## Ru(0001) slab with an ordered (2×2) overlayer of O adatoms in threefold hcp positions (¼ monolayer), surface Ru atom (bonded to 9 Ru, and to 2 O of the adsorbate; 1.1 Å below the adsorbate-free surface's top heavy atom) beside reacted O2 (split into 2 × O (on Ru)), coverage 0.99 per nm²
RPBE ΔSCF on r2SCAN+rVV10 geometries results
remark: other products may be lower
Ru 3d5/2 BE (vs. E_F, one-point calibration to experiment): 280.12 eV
XPS chemical shift of Ru 3d5/2 from the substrate component: 0.12 eV